Simulation summary

Compound	Space group	experimental value	Theory	Remark	Energy of formation [eV/atom]
MoReS4	P-6m2, No. 187	-	PBE+D3(BJ)	-	-0.69
In3Ga2AlN6	Cm, No. 8	-	SevenNet-l3i5+D3(BJ) (machine-learned potential)	-	-0.42
As2Te2S	R3m, No. 160	-	LDA	-	-0.06
CsBiO2	P4mm, No. 99	-	PBE	doubtful: it includes the strain energy of another functional's geometry	-1.06
W2TiMoO8	Cm, No. 8	-	r2SCAN	-	-2.28
SnMo2ReS8	P3m1, No. 156	-	rev-vdW-DF2	doubtful: it includes the strain energy of another functional's geometry	-0.60
ZrI4	P2/c, No. 13	ZrI4 (phase not stated): formation enthalpy -488 kJ/mol (298 K)	PBEsol	doubtful: it includes the strain energy of another functional's geometry	-1.17
CrSb2	Pnnm, No. 58	-	PBEsol	not the ground state	0.10